Computed values

* TiAlN2 (space group I4_1/amd), Ar bound to the Al vacancy, Ar with 6 N, 3 Ti and 5 Al nearest neighbours, one Ti moved onto an Al site (Ti_Al antisite): r²SCAN+rVV10 on rescaled r²SCAN geometries (remark: not checked against measurements; the small cell strains the interstitial, raising its energy; the lone vacancy reconstructs, with one Ti atom moved from its own site to a site of Al) E_b of interstitial Ar to the vacancy (no ZPE, E_b > 0 for attraction) 5.52 eV, energy released when the vacancy captures an interstitial Ar atom (positive if exothermic, with r²SCAN zero-point correction) 5.51 eV
* RuSi (ruthenium monosilicide) (space group Pm-3m), Ar bound to the Si vacancy, argon with 8 Ru and 6 Si in its coordination shell: DFT-r2SCAN (remark: not checked against measurements; the small cell strains the interstitial, raising its energy) E_b of interstitial Ar to the vacancy (no ZPE, E_b > 0 for attraction) 6.28 eV, vacancy trapping energy of interstitial argon with zero-point correction (positive when trapping is favorable) 6.28 eV
* RhSi (space group Pnma), Ar trapped at a vacancy of Rh, Ar next to 3 Rh and 5 Si, host Si displaced off the lattice sites: PBEsol on rescaled r²SCAN geometries (remark: not checked against measurements; the small cell strains the interstitial, raising its energy) E_b of interstitial Ar to the vacancy (no ZPE, E_b > 0 for attraction) 3.60 eV, energy released when the vacancy captures an interstitial Ar atom (positive if exothermic, with r²SCAN zero-point correction) 3.61 eV